Computed values

Task: estimate the WC result for W3C (Pnma) (on the lattice of Cr3C).
Answer: electronic density of states near the Fermi level (within about 0.4 eV) 0.390 states/eV per atom

Q: What does DFT-r2SCAN give for MoReS₈W₂ (No. 25)?
A: The electronic density of states near the Fermi level (within about 0.4 eV) is 0.220 states/eV per atom.